The (11-20) surface of Ru5Co2 (R-3m) (4.0 Å film) was studied in DFT-r2SCAN, where its density of states within about 0.2 eV of the Fermi level equals 1.167 states/eV per atom, its spin polarisation near the Fermi level equals -26.07 % and its largest spin moment on one atom equals 2.030 μB. Within DFT-r2SCAN, the intermetallic ScAu2AgGa2 (11-20) surface (P-3m1, #164) (8.9 Å film) is found to have a density of states within about 0.2 eV of the Fermi level of 0.487 states/eV per atom. the intermetallic SrMg4 (110) surface (I4/m, #87) (10.2 Å film) was studied in DFT-HSE06, where its density of states within about 0.2 eV of the Fermi level equals 0.641 states/eV per atom. Within DFT-PBEsol, the MnSnSb2O8 (010) surface (Cmmm, #65) (10.2 Å film) (remark: not the ground state) is found to have a density of states within about 0.2 eV of the Fermi level of 0.193 states/eV per atom, a spin polarisation near the Fermi level of 65.17 % and a largest spin moment on one atom of 3.907 μB. the Ta4CN (010) surface (C2/m, #12) (6.2 Å film) was studied in DFT-PBEsol, where its density of states within about 0.2 eV of the Fermi level equals 0.795 states/eV per atom. Within HSEsol+SOC, a sheet of ZrTe2 (R-3m) (4 layers) is found to have a density of states within about 0.2 eV of the Fermi level of 0.180 states/eV per atom. Within DFT-r2SCAN, the intermetallic Hf4ZrRh (110) surface (P4/mmm, #123) (4.5 Å film) is found to have a density of states within about 0.2 eV of the Fermi level of 0.981 states/eV per atom. Within DFT-PBEsol, the intermetallic UPdSn (10-10) surface (P63/mmc, #194) (8.5 Å film) is found to have a density of states within about 0.2 eV of the Fermi level of 1.640 states/eV per atom, a spin polarisation near the Fermi level of 63.00 % and a largest spin moment on one atom of 2.168 μB. Within HSE12s, intermetallic Zr2Al3 (P4/m, #83) is found to have a density of states within about 0.2 eV of the Fermi level of 0.439 states/eV per atom. the intermetallic MnNi2Ga3 (110) surface (P4/mmm, #123) (7.7 Å film) was studied in N12 (remark: doubtful), where its density of states within about 0.2 eV of the Fermi level equals 0.534 states/eV per atom. The (101) surface plane of strontium ruthenium germanide SrRu2Ge2 (I4/mmm, #139) (4.0 Å film) was studied in WC, where its density of states within about 0.2 eV of the Fermi level equals 0.916 states/eV per atom. the intermetallic Nb2MoZn (110) surface (P4/mmm, #123) (6.9 Å film) was studied in r2SCAN+SOC, where its density of states within about 0.2 eV of the Fermi level equals 0.890 states/eV per atom.